| Crystal | Symmetry | System | Method | Remark | ⁷Li A-tensor eigenvalue with the smallest absolute value [MHz] | ⁷Li principal hyperfine coupling constant of intermediate magnitude [MHz] | ⁷Li principal hyperfine coupling constant of largest magnitude [MHz] |
|---|---|---|---|---|---|---|---|
| beta-Ga2O3 | C2/m | Zn on Ga's site next to interstitial Li, charge +1, spin 1/2, on the Ga site with 4 O at a mean 1.84 Å, about C1 symmetry, nucleus: Li with 4 O at 1.74 to 2.12 Å, 1 Ga at 2.27 Å and 1 Zn at 2.27 Å, part of the defect, 3.55 Å from the atom with the most spin | HSE06 | - | -0.48 | -0.62 | 0.87 |
| magnesium monoxide (MgO) | - | lithium-on-magnesium substitution, charge +1, spin 1, about Cs symmetry, nucleus: Li with 6 O at 1.96 to 2.31 Å, part of the defect, 2.31 Å from the atom with the most spin | HSE06 | HSE06, which gave the structure, may spread the hole too far | -5.26 | -6.43 | -7.53 |